DFT results

SrScCuSeTe₂ (No. 63) by GGA-PBEsol (remark: without LO-TO splitting) -> top zone-centre optical mode 230 cm⁻¹
Co₇Cu (No. 44) by EAM (force field) (remark: without LO-TO splitting) -> top zone-centre optical mode 316 cm⁻¹
Mn2CuAs2O8 (P-1) by GGA-PBEsol (remark: without LO-TO splitting) -> top zone-centre optical mode 804 cm⁻¹
CdSnCl₆ (No. 148) by MACE-MPA-0 (machine-learned potential) (remark: without LO-TO splitting) -> top zone-centre optical mode 300 cm⁻¹
Ti₅Ni₇ (No. 164) by MEAM (force field) (remark: without LO-TO splitting) -> top zone-centre optical mode 379 cm⁻¹
Ti₃MoIr (No. 63) by GGA-PBEsol (remark: without LO-TO splitting) -> top zone-centre optical mode 316 cm⁻¹
LiGaPb₂O₆ (No. 162) by GGA-PBEsol (remark: without LO-TO splitting) -> top zone-centre optical mode 660 cm⁻¹
Fe₂PtAu (No. 123) by EAM (force field) (remark: without LO-TO splitting) -> top zone-centre optical mode 215 cm⁻¹
Zr₂AlSi₂ (No. 15) by PET-OMAD-S (machine-learned potential) (remark: without LO-TO splitting) -> top zone-centre optical mode 424 cm⁻¹
Fe6Ga (R-3m) by GGA-PBEsol (remark: without LO-TO splitting) -> top zone-centre optical mode 294 cm⁻¹
LaRh₂Zn₅ (No. 71) by GGA-PBEsol (remark: without LO-TO splitting) -> top zone-centre optical mode 260 cm⁻¹
Y₃Co₂Zn (No. 123) by GGA-PBEsol (remark: without LO-TO splitting) -> top zone-centre optical mode 200 cm⁻¹